Calculated properties

formula & space group & measured & theory & remark & result \\
\hline
tetragonal cadmium tin diphosphide & P$\bar{4}$m2 & CdSnP2 (I-42d): band gap = 1.2 eV & r²SCAN+rVV10 & - & calculated minimum direct band gap 0.34 eV \\
monoclinic Tl$_2$Zn$_3$Te$_4$ & C2/c & - & HSE & - & calculated minimum direct band gap 1.99 eV \\
monoclinic phosphoryl nitride & Cc & - & HSE & - & calculated minimum direct band gap 7.30 eV \\
trigonal CuPS & P3$_1$ & - & r²SCAN+rVV10 & - & calculated minimum direct band gap 1.03 eV \\
orthorhombic calcium metagermanate & Imma & - & r²SCAN & - & calculated minimum direct band gap 2.61 eV \\
tetragonal trimagnesium diarsenide & I4$_1$/acd & Mg3As2 (cubic, Ia-3): band gap = 2.6 eV & HSE & - & calculated minimum direct band gap 1.93 eV \\
SrI2 & P42/mnm & SrI2 (Pbca): density = 4549 kg/m³ (298 K) & HSE & - & calculated minimum direct band gap 4.83 eV; D$_{calc}$ 3.82 g cm⁻³; energy relative to competing phases 23 meV atom⁻¹ \\
orthorhombic trifluorosulfonium tetrafluoroborate & Cmc2$_1$ & - & HSE06+D3 & - & calculated minimum direct band gap 7.82 eV; D$_{calc}$ 2.05 g cm⁻³; energy relative to competing phases 8 meV atom⁻¹ \\
Pb2TiGeO6 & P4mm & - & HSE & - & calculated minimum direct band gap 2.95 eV; D$_{calc}$ 7.88 g cm⁻³; energy relative to competing phases 99 meV atom⁻¹ \\
trigonal BeHfN$_2$ & P3m1 & - & r²SCAN & - & calculated minimum direct band gap 3.15 eV \\
VSiO(PO4)2 & P4/ncc & - & r²SCAN+U & - & calculated minimum direct band gap 2.62 eV \\
AgP3Se6 & C2 & - & HSE & - & calculated minimum direct band gap 1.82 eV \\
CoSb2-type iridium dinitride & - & - & HSE & - & calculated minimum direct band gap 1.75 eV \\
tetragonal gold monoiodide & P4/nmm & - & HSE & - & calculated minimum direct band gap 0.97 eV \\
monoclinic FeOsAs$_4$ & P2/m & - & HSE & - & calculated minimum direct band gap 1.65 eV \\
orthorhombic AlSi$_4$C$_4$N & Pmc2$_1$ & - & r²SCAN+rVV10 & - & calculated minimum direct band gap 3.25 eV \\
rhombohedral TlTmS$_2$ & R$\bar{3}$m & - & HSE & 4f levels left out & calculated minimum direct band gap 3.28 eV; calculated band gap in the presence of spin-orbit coupling 1.74 eV \\
tetragonal Ca$_2$LaInTe$_4$ & I4/mmm & - & HSE & - & calculated minimum direct band gap 1.17 eV \\
ScTiSbO6 & P312 & - & HSE & - & calculated minimum direct band gap 4.46 eV; calculated band gap in the presence of spin-orbit coupling 4.37 eV \\
orthorhombic OsIr$_2$ZnGa$_2$Ge$_2$ & Pnn2 & - & r²SCAN & - & calculated minimum direct band gap 0.18 eV \\
orthorhombic TlGdTi$_2$O$_6$ & Cmc2$_1$ & - & HSE & - & calculated minimum direct band gap 3.13 eV; calculated band gap in the presence of spin-orbit coupling 2.98 eV \\
orthorhombic InGa$_2$N$_3$ & Imm2 & - & r²SCANh & - & calculated minimum direct band gap 1.75 eV; D$_{calc}$ 6.54 g cm⁻³; energy relative to competing phases 39 meV atom⁻¹ \\
hexagonal Lu$_2$Cu$_3$GaO$_6$ & P6$_3$/mcm & - & r²SCAN+U & - & calculated minimum direct band gap 2.39 eV \\
rhombohedral LaZnPO & R$\bar{3}$m & LaZnPO (P4/nmm): band gap = 1.5 eV (approximate) & HSE & - & calculated minimum direct band gap 1.99 eV; D$_{calc}$ 5.64 g cm⁻³; energy relative to competing phases -106 meV atom⁻¹ \\